SrLaCuGa (F-43m) / MS2 / density of states within about 0.2 eV of the Fermi level 0.691 states/eV per atom / mean Fermi velocity 4.458 10⁵ m/s
Ga5N4 (R-3m) / rVV10 / density of states within about 0.2 eV of the Fermi level 0.075 states/eV per atom
cubic antiperovskite Ni3CuN / HSE06 / density of states within about 0.2 eV of the Fermi level 0.669 states/eV per atom
W2GeSi3 (Cm) / PBEsol+SOC / density of states within about 0.2 eV of the Fermi level 0.109 states/eV per atom